DFT results

Task: estimate the ωB97M(2)//PBE0-D3(BJ) result for the gas-phase reaction Pt(Me-amd)2 + H2O → Pt(OH)(Me-amd) + HMe-amd (Me-amd: N,N'-dimethylacetamidinato) (remark: not checked against measurements; the saddle lies below the separated products; the barrier from the reactants' complex may be much higher).
Answer: activation enthalpy at 298 K (one step, from separated reactants) 71.8 kJ/mol

Q: What does r2SCAN+rVV10 give for Hf(NO3)4 adsorbed on a full inhibitor layer of acetic acid (bound by AcOH → C2H3O2* + ½ H2; 7.4 per nm²) on pristine W(110) (1.48 nm² periodic slab model) (remark: the adsorbed precursor is ionized, so this holds only at about one per cell)?
A: The shortest distance from the molecule's O to an inhibitor's H is 2.51 Å, the height of the precursor's Hf above the undisturbed layer's top heavy atom is 4.1 Å and the net Bader charge of the adsorbed molecule is -0.49 e.

Q: What does rev-vdW-DF2//r2SCAN+rVV10 give for the ligand transfer O* + Hhfac → O-H* + hfac*, which hands hfac to a top Si atom (originally bonded to 4 O) on amorphous SiO2 with a free OH coverage of 1.4 per nm² (in-plane supercell area: 1.45 nm2) (remark: not checked against measurements; one patch of a glass that a learned potential made; other bonds change too; the site is in a strained three-membered ring; the surface is metastable, as it has a lower form)?
A: The reaction energy (from the separated reactants to the product) is -1.12 eV.

Q: What does B2GP-PLYP-D3(BJ)//ωB97X-D3(BJ) give for the gas-phase dissociative ionization e⁻ + NF2Cl → NF2⁺ + Cl + 2 e⁻ (remark: not checked against measurements)?
A: The thermochemical threshold energy at 0 K is 13.01 eV.

Q: What does r²SCAN give for decohesion between adjacent (110) planes in RuAl (ruthenium aluminide) in No. 221 (cleaved between atomic layers 2.11 Å apart, each surface terminated by both Ru and Al) (remark: not checked against measurements; r2SCAN probably overstates the clean faces' magnetism)?
A: The relaxed work of separation (both faces together, in the 1×1 cell) is 4.88 J/m², the rigid work of separation (both faces together, unrelaxed) is 4.89 J/m², the peak traction (in rigid separation) is 35.4 GPa, the opening at the peak traction is 0.55 Å and the rigid work of separation per broken bond is 0.48 eV.

Task: estimate the ωB97X-D3(BJ) result for the gas-phase reaction between Al(C2H5)3 and OH yielding Al(C2H4)(C2H5)2 and H2O by abstraction.
Answer: Hirshfeld charge on the Al in the first product 0.48 e, O-H distance (new bond in the second product) 0.96 Å, O-H Mayer bond order (new bond in the second product) 1.00 and Hirshfeld charge on the O in the second product -0.33 e

Q: What does transition-state theory on PBE0-D3(BJ) give for the gas-phase reaction SnMe(NMe2)3 + HF → SnF(NMe2)3 + CH4 (remark: not checked against measurements; the barrier from the reactants' complex may be much higher)?
A: The log10 of the rate per molecule in s⁻¹ under 100 Pa of the co-reactant (200 °C) is -7.0, the log10 of the rate per molecule in s⁻¹ under 100 Pa of the co-reactant (300 °C) is -5.4 and the log10 of the rate per molecule in s⁻¹ under 100 Pa of the co-reactant (400 °C) is -4.2.

Task: estimate the r²SCAN result for O vacancy (V_O) in an MIM stack of amorphous Al2O3 with TiN(001) electrodes, 5.2 more O atoms/nm² (d = 1.9 Å from the electrode's outermost plane, interface 1, 2 Al + 1 Ti coordination, 8.6×10¹³ cm^-2) (remark: one site in one model; includes a wider rearrangement of the stack; only its sign was checked against measurements).
Answer: shift of the electron barrier (positive if the effective work function rises) -0.64 eV

Task: estimate the rev-vdW-DF2 result for substitutional In at a top-layer Si site of the Si-terminated Mo3Si(110) surface (remark: this method missed its lab check on pure metals).
Answer: substitution energy (In taken from gaseous InH3 minus 3/2 H2, Si returned to solid Si) -1.38 eV and segregation energy (from the like site 3.2 Å deep, negative if this site is favored) -1.30 eV

Task: estimate the CCSD(T)//ωB97X-D3(BJ) result for the gas-phase dissociative ionization e⁻ + LaMe3 → LaMe2 + CH3⁺ + 2 e⁻ (remark: not checked against measurements).
Answer: thermochemical threshold energy at 0 K 12.51 eV

Task: estimate the PBE0-D3(BJ)/SMD//B3LYP-D4 with 12 explicit outer waters result for the aqueous equilibrium [Co(H2O)6]²⁺ + C2H8N2 ⇌ [Co(C2H8N2)(H2O)4]²⁺ + 2 H2O (ligand, in any protonation state: ethylenediamine) (remark: the same calculation in ωB97M-V/SMD missed its lab check; the method's mean absolute error on like measurements is 2.2 log units; a structure keeps a stray imaginary mode).
Answer: log10 of the binding constant at 25 °C 11.7

Q: What does r²SCAN give for an O atom (bonded to 3 In at 2.05 to 2.07 Å) in a-In2O3 (quenched, defect-free, sample ID 3) (remark: such values missed their lab check; a learned potential made the glass)?
A: The quadrupole coupling C_Q of ¹⁷O is 3.60 MHz and the field-gradient asymmetry η is 0.29.

Task: estimate the ωB97M-V//ωB97X-D3(BJ) result for the gas-phase dissociative electron attachment e⁻ + BMe3(PH3) → BMe2(PH3)⁻ + CH3 (remark: not checked against measurements).
Answer: thermochemical threshold energy at 0 K 3.18 eV

Task: estimate the transition-state theory on optB88-vdW//r2SCAN+rVV10 result for the reaction MoO2Cl2 → MoO2Cl* + Cl* at a full inhibitor layer of acetylacetone (enol) (bound by Hacac + OH* → C5H7O2* + H2O; 3.3 per nm²), less one molecule per cell, on amorphous HfO2 surface with an OH density of 6.7 nm⁻² (cell footprint 1.19 nm², gas pressure set to 10 Pa) (remark: not checked against measurements; from a constrained structure, not a true saddle; one patch of a glass that a learned potential made; the product can fall back, so it assumes a further step that takes 1 s; the top may be a constrained point on the way into the layer; with estimated vibrations).
Answer: log10 of the net rate per site in s⁻¹, ignoring competing reactions (250 °C) -3.0, log10 of the net rate per site in s⁻¹, ignoring competing reactions (400 °C) -5.3 and log10 of the net rate per site in s⁻¹, ignoring competing reactions (550 °C) -6.9

Q: What does B2GP-PLYP-D3(BJ)//ωB97X-D3(BJ) give for the gas-phase dissociation AlHMeCl → AlMeCl + H (remark: not checked against measurements)?
A: The bond dissociation energy at 0 K is 3.49 eV.

Q: What does scalar-relativistic CCSD(T) give for a single gas-phase pair of neutral Cu and W atoms (ΔE = E_pair − ΣE_atom, lowest electronic state identified) (remark: not checked against measurements; lacks spin-orbit coupling, which matters here)?
A: The interaction energy (2 Å apart) is -0.612 eV and the interaction energy (2.2 Å apart) is -1.568 eV.